Calculated properties

Crystal  Functional  Remark  Result
Y3Ti/a-Al2O3 gate stack  DFT (r2SCAN)  a learned potential made the glass; this method failed a lab check: effective work function on HfO₂  effective workfunction Φ_eff 3.395 eV
Ta2Ni(211)/Ba2PbO4(001) junction  r2SCAN+rVV10  this method failed a lab check: work of separation  work of separation W_sep 3.11 J/m²
CoAl(110) on CaF2(111) (fluorite structure)  r2SCAN+rVV10  -  separation between the metal and substrate slabs 2.29 Å
P-6m2 WN(10-10) on P4/nmm BaZrN2(001)  r2SCAN+rVV10 with HSE06 band edges  this method failed a lab check: a barrier's change between two metals on one substrate  n-type barrier height 1.67 eV; p-type barrier height 0.32 eV